Simulation summary

formula; system; functional; remark; result
heavily Tl-doped Si₃Ge (P-4m2) with 1.04% substitution on the Si sublattice (3.8×10²⁰ cm⁻³); ordered alloy, charge-neutral dopants repeated periodically, Si_2Ge_2-coordinated site, cell at the pristine-host r2SCAN lattice, site symmetry mm2 (C2v), spin-orbit omitted; TASK on r2SCAN geometries; "not checked against measurements; another form is close in energy, and other methods may prefer it"; "Fermi level below the valence band edge (undoped host with as many holes in rigid bands) 0.209 eV; density of states at the Fermi level (undoped host with as many holes in rigid bands) 3e+21 per eV per cm³"
heavily Be-doped GaAlAs₂ (P-4m2) with 6.25% substitution on the Al sublattice (6.8×10²⁰ cm⁻³); periodically doped ordered alloy, neutral impurities, r2SCAN cell parameters from before doping, excluding SOC; TASK on r2SCAN geometries; not checked against measurements; Fermi level below the valence band edge (undoped host with as many holes in jellium) 0.192 eV